First-principles data

compound  space group  case  method  result
C4 Pb3 Si5  P3m1, trigonal  4 GPa  DFT (PBEsol)  cell length a 3.309 Å; unit-cell edge length c 20.57 Å; volumetric mass density 6.897 g/cm3; avg. NN distance rNN 2.047 Å; d_min(C–first shell) 1.625 Å; maximum first-shell bond length around carbon 1.835 Å
erbium samarium iron carbide ErSmFe17C2  Cm, monoclinic  -  DFT (PBE)  cell length a 9.627 Å; lattice constant b 8.595 Å; unit-cell edge length c 6.477 Å; conventional unit cell angle β 98.60 °
As1 S9 Sb2 Tl9  P3m1, trigonal  +2% biaxial strain parallel to (11-20)  DFT (PBE)  cell length a 9.949 Å; unit-cell edge length c 7.701 Å; volumetric mass density 6.257 g/cm3; avg. NN distance rNN 2.676 Å; d_min(As–first shell) 2.287 Å; maximum first-shell bond length around arsenic 2.293 Å
Mo3ZrN2  Amm2  at 15 GPa  r2SCAN meta-GGA  cell length a 3.005 Å; lattice constant b 6.923 Å; unit-cell edge length c 7.244 Å; volumetric mass density 8.972 g/cm3; avg. NN distance rNN 2.019 Å; mean Mo-site bond distance (CN = 3) 2.060 Å
Na1 Sb1 Se1 Te1  -  2D sheet, -2.4% uniaxial strain along the shortest lattice vector  DFT (PBEsol)  cell length a 4.126 Å; lattice constant b 4.318 Å; avg. NN distance rNN 2.741 Å; separation of the outermost nuclei along the surface normal 9.589 Å; d_min(Na–first shell) 2.986 Å; maximum first-shell bond length around sodium 3.300 Å
copper indium aluminum oxide Cu2InAlO4  P-3m1, trigonal  +1.2% uniaxial strain parallel to [1-100]  DFT (PBE)  cell length a 3.135 Å; unit-cell edge length c 11.62 Å; volumetric mass density 5.635 g/cm3; avg. NN distance rNN 1.915 Å; d_min(O–first shell) 1.858 Å; maximum first-shell bond length around oxygen 2.038 Å
gallium indium nitride GaIn5N6  P3m1, trigonal  -1.2% uniaxial strain parallel to [0001]  DFT (PBEsol)  cell length a 3.491 Å; unit-cell edge length c 16.76 Å; volumetric mass density 6.834 g/cm3; avg. NN distance rNN 2.097 Å; d_min(N–first shell) 1.924 Å; maximum first-shell bond length around nitrogen 2.172 Å
La2PbGeO6  I4/m  -  DFT (PBE)  cell length a 5.926 Å; unit-cell edge length c 8.336 Å; volumetric mass density 7.416 g/cm3; avg. NN distance rNN 2.071 Å
Mo1 Re1 S2 Te2  P-6m2, hexagonal  1.5 GPa  PBE+D3(BJ)  cell length a 3.357 Å; unit-cell edge length c 12.43 Å; volumetric mass density 8.234 g/cm3; avg. NN distance rNN 2.547 Å; d_min(S–first shell) 2.402 Å; maximum first-shell bond length around sulfur 2.402 Å
LaYHf2O7  Imma  -0.5% biaxial strain in the (100) plane  DFT (PBEsol)  cell length a 7.477 Å; lattice constant b 7.413 Å; unit-cell edge length c 10.50 Å; volumetric mass density 7.952 g/cm3; avg. NN distance rNN 2.113 Å; d_min(O–first shell) 2.055 Å
calcium lead zirconium oxide CaPb2Zr3O9  P4mm, tetragonal  -  DFT (PBEsol)  cell length a 4.088 Å; unit-cell edge length c 12.81 Å; volumetric mass density 6.761 g/cm3; avg. NN distance rNN 2.116 Å; d_min(Ca–first shell) 2.398 Å; maximum first-shell bond length around calcium 2.398 Å
Cd3 S4 Se2 Zn3  P3m1, trigonal  -1% biaxial strain parallel to (0001)  DFT (PBE)  cell length a 4.033 Å; unit-cell edge length c 20.35 Å; volumetric mass density 4.747 g/cm3; avg. NN distance rNN 2.446 Å; d_min(Zn–first shell) 2.346 Å; maximum first-shell bond length around zinc 2.482 Å
Al2 Cd1 Se2 Te2  C2, monoclinic  C2 site ordering, fraction of unlike pairs = 67%  DFT (PBEsol)  cell length a 8.311 Å; lattice constant b 11.14 Å; unit-cell edge length c 5.939 Å; volumetric mass density 4.812 g/cm3; avg. NN distance rNN 2.513 Å
scandium indium aluminum oxide ScInAl2O6  P-3m1, trigonal  -1% uniaxial strain parallel to [11-20]  DFT (PBEsol)  cell length a 3.241 Å; unit-cell edge length c 11.73 Å; volumetric mass density 4.854 g/cm3; avg. NN distance rNN 1.924 Å; d_min(Al–first shell) 1.863 Å; maximum first-shell bond length around aluminum 1.890 Å
Ge3 Ru4 Si1  R3, rhombohedral  -  DFT (PBE)  cell length a 6.899 Å; unit-cell edge length c 8.330 Å; volumetric mass density 9.435 g/cm3; avg. NN distance rNN 2.442 Å
barium strontium molybdenum oxide BaSrMo2O6  P4/mmm, tetragonal  +2% biaxial strain parallel to (110)  DFT (PBEsol)  cell length a 3.998 Å; unit-cell edge length c 8.131 Å; volumetric mass density 6.558 g/cm3; avg. NN distance rNN 2.161 Å; d_min(O–first shell) 1.998 Å; maximum first-shell bond length around oxygen 2.067 Å